LuPtSn2 in P4/mmm by MACE-MPA-0 (machine-learned potential) => mean atomic volume 21.5 Å3/atom